Computed values

bare TiC(100) versus amorphous SiO2 with 4.1 OH per nm², initial uptake of tetrakis(ethylmethylamido)hafnium with no inhibitor, precursor at 10 Pa; transition-state theory on r2SCAN+rVV10 (no better than guessing on published processes) (remark: this method missed its lab check on sticking probabilities; first steps on ideal surfaces, not a film's selectivity; one patch of a glass that a learned potential made; the limits are for a further step that takes 1 s or no time; the slab has a lower form; this approach missed its lab check on selectivity; uptake on SiO2 may be too high; uptake on TiC(100) may be too high); lower bound on log10 of the TiC(100):SiO₂ uptake-rate ratio at 250 °C -2.8; lower bound on log10 of the TiC(100):SiO₂ uptake-rate ratio at 350 °C -5.9; upper bound on log10(r_TiC(100)/r_SiO₂) at 250 °C 0.0; upper bound on log10(r_TiC(100)/r_SiO₂) at 350 °C -0.1